Crystal & Space group & System & Method & Remark & Result \\
\hline
orthorhombic BiPS$_{4}$ & Ibca & Sn incorporated on the Bi sublattice (Sn$_{Bi}$), site 8e at 0 0.25 0.11 & r2SCAN+rVV10 with HSE06 band edges & - & zero-phonon line for electron capture in charge state 0 1.39 eV; structural relaxation energy after a defect of charge 0 captures an electron 0.62 eV; mean phonon energy of the q → q − 1 electron-capture transition with q = 0 31 meV; lower bound on the electron–phonon coupling strength (Huang–Rhys S) for electron capture at defect charge 0 20.0; classical CC-diagram barrier to nonradiative electron trapping by a defect of charge 0 0.24 eV; luminescence band maximum for radiative capture of an electron by the defect with charge 0 0.77 eV \\
chernovite (YAsO$_{4}$) & - & F incorporated on the O sublattice (F$_{O}$) & r2SCAN with HSE06 band edges & further charges may be stable & zero-phonon line energy E$_{ZPL}$ for capture of a hole by the defect with charge -1 3.49 eV; Franck-Condon shift d$_{FC}$ for capture of a hole by a center of charge -1 1.38 eV; avg. phonon energy (h⁺ capture at q = -1) 56 meV; lower limit of the Huang-Rhys parameter for hole capture at q = -1 24.8; classical nonradiative hole-trapping barrier (defect charge -1 before capture) 0.80 eV; peak emission energy E$_{em}$ for hole capture at charge -1 (if radiative) 2.11 eV \\